Simulation summary

| formula | symmetry | theory | remark | energy of mixing from Cs3Bi3Te2SSe3 and Rb3Bi3Te2SSe3 in the Cm structure [meV/atom] |
|---|---|---|---|---|
| Cs2RbBi3Te2SSe3 | P1 | DFT (LDA) | doubtful: it includes the strain energy of another functional's geometry | 1.776 |